Calculated properties

In$_2$GeSiO$_7$ in Cm, No. 8, ε$_{biax}$ = -2.4% in the (010) plane; GGA-PBE (remark: doubtful); hole effective mass (harmonic mean over directions) 3.550 m_e
Ni$_7$Ge$_2$Si$_2$ in P3m1, No. 156, P = 4 GPa; AM05; density of states within about 0.4 eV of the Fermi energy 0.504 states/eV per atom